C$_5$H$_{14}$ClN$_3$ in P2$_1$/c, #14, 2 GPa; rVV10; calculated band gap 4.22 eV
SbI$_3$Cl$_8$ in P$\bar{1}$, #2; rev-vdW-DF2; mean electron effective mass 1.91 m_e
Cs$_2$MnCl$_4$ in I4/mmm, #139; MACE-MPA-0 (machine-learned potential) (remark: not the ground state); elastic constant C44 3.19 GPa; Poisson's ratio (Hill average) 0.332; longitudinal speed of sound in a polycrystal 2.824 km/s; transverse speed of sound in a polycrystal 1.418 km/s; elastic Debye temperature 147.9 K
Ni$_3$AgCu$_2$Al$_2$ in R3m, #160; r2SCAN; density 7.862 g/cm³; mean distance to the nearest neighbour 2.430 Å; lattice constant a 4.088 Å; lattice constant c 20.36 Å; mean distance from the Al site to its 14 nearest neighbours 2.685 Å
Lu$_4$CS$_3$ in Cmmm, #65; SevenNet-0 (machine-learned potential); volume 18.7 Å³/atom
In$_3$Y$_4$BN$_8$ in P3m1, #156; r2SCAN; mean electron effective mass 0.12 m_e
Pd$_2$Te in P6$_3$/mmc, #194; M11-L; calculated band gap 0.00 eV
RuCu$_4$Al$_2$ in I4mm, #107; MACE-MPA-0 (machine-learned potential); formation energy 0.07 eV/atom
WCu$_8$ in I4/mmm, #139; HSE06; formation energy 0.25 eV/atom
ZrVFe$_2$Ir$_2$Ga$_2$ in P$\bar{4}$m2, #115; PBEsol; formation energy -0.46 eV/atom
SrPtPb in P213; r2SCAN; volume 30.1 Å³/atom
GeTiO$_3$ in P4mm, #99, 8 GPa; HSEsol; calculated band gap 2.52 eV
Fe7InN2 in Fm-3m; PET-OMat-S (machine-learned potential); bulk modulus 178 GPa
Nb5Mn in P4/mmm; r2SCAN; volume 16.7 Å³/atom
Cd$_3$Hg$_2$ZnSe$_6$ in P3m1, #156; PBEsol; density 6.448 g/cm³; mean distance to the nearest neighbour 2.593 Å; lattice constant a 4.253 Å; lattice constant c 21.00 Å; mean distance from the Se site to its 4 nearest neighbours 2.613 Å
K$_2$NiH$_4$ in I4/mmm, #139; r2SCAN; density 1.948 g/cm³; mean distance to the nearest neighbour 1.883 Å; lattice constant a 5.682 Å; lattice constant c 7.440 Å; mean distance from the K site to its 8 nearest neighbours 2.780 Å
Pb$_3$MgO in Pm$\bar{3}$m, #221; LDA; bulk modulus 61 GPa
K2ScInO4 in P-6m2, +1% biaxial strain in the (0001) plane; HSE06; lattice constant a 3.296 Å; lattice constant c 24.43 Å; density 4.362 g/cm³; mean distance to the nearest neighbour 2.329 Å; shortest distance from K to its first shell of neighbours 2.714 Å; longest distance from K to its first shell of neighbours 2.742 Å
Ba4Zn2PNAs2 in Pm; evGW0@PBEsol; calculated smallest direct gap 1.131 eV
Ca$_2$TeF$_2$ in P$\bar{3}$m1, #164; LDA; elastic constant C33 131.4 GPa; elastic constant C44 41.73 GPa; Poisson's ratio (Hill average) 0.268; longitudinal speed of sound in a polycrystal 4.980 km/s; transverse speed of sound in a polycrystal 2.805 km/s; elastic Debye temperature 346.5 K
PtAl$_2$SnO$_6$ in R3, #146; MACE-MPA-0 (machine-learned potential); elastic constant C44 12.24 GPa; Poisson's ratio (Hill average) 0.417; longitudinal speed of sound in a polycrystal 5.245 km/s; transverse speed of sound in a polycrystal 1.974 km/s; elastic Debye temperature 303.1 K
Co$_2$PdNi$_4$ in I4mm, #107; AM05; density of states within about 0.2 eV of the Fermi level 1.373 states/eV per atom; spin polarisation near the Fermi level -76.63 %; largest spin moment on one atom 1.754 μB
Ba$_6$IrO in P$\bar{3}$1m, #162; PBEsol; volume 44.5 Å³/atom
SrCuSb in P4/nmm, #129; LDA (remark: doubtful: differences from other cells or methods may come from unequal k-meshes, smearings or other settings; without LO-TO splitting); highest zone-center phonon frequency 173 cm-1